First-principles data

When Na2TaNbO6 in R3, no. 146 is calculated with SevenNet-l3i5+D3(BJ) (machine-learned potential), the ΔHf is -2.58 eV per atom. When Eu2Fe17C3 in R-3m is calculated with PBE+U, the ΔHf is 0.05 eV per atom. When ordered AlSe0.75S0.25 in P3m1, no. 156 is calculated with PBEsol+D3, the ΔHf is -0.72 eV per atom. We ran SCAN on PtNi3 in Pmmm, no. 47 (remark: doubtful: it includes the strain energy of another functional's geometry) and found that its ΔHf is -0.08 eV per atom. When HfTi2N3 in Immm is calculated with DFT-PBEsol, the ΔHf is -1.94 eV per atom. When TaNbC2 in Fd-3m is calculated with DFT (LDA), the ΔHf is -0.65 eV per atom. We ran DFT-PBEsol on RhCo in Imma, no. 74 (remark: doubtful: it includes the strain energy of another functional's geometry) and found that its ΔHf is 0.15 eV per atom. We ran PBE+U on Ag5FeGe2O8 in C2, no. 5 and found that its ΔHf is -1.13 eV per atom. We ran DFT-PBE on MgZnHf2O6 in Pmc21, no. 26 and found that its ΔHf is -2.88 eV per atom. When ordered Ta0.5Nb0.5O2 in Pmn21, no. 31 is calculated with DFT (LDA) (remark: doubtful: it includes the strain energy of another functional's geometry), the ΔHf is -3.11 eV per atom. When NaAgSc2Te4 in P4/mmm is calculated with DFT-PBE, the ΔHf is -0.82 eV per atom. When GeZr2O6 in P-3m1, no. 164 is calculated with DFT-PBE, the ΔHf is -2.55 eV per atom. We ran DFT-PBEsol on ReVS2Se2 in P-6m2, no. 187 (remark: doubtful: it includes the strain energy of another functional's geometry) and found that its ΔHf is -0.58 eV per atom. We ran DFT (LDA) on SnPtS2Se2 in Pm, no. 6 and found that its ΔHf is -0.46 eV per atom. We ran DFT (LDA) on Pb3Ga5 in C222, no. 21 and found that its ΔHf is 0.09 eV per atom. We ran MACE-MPA-0 (machine-learned potential) on ZrPd3Si2Ge2 in Pm, no. 6 and found that its ΔHf is -0.44 eV per atom.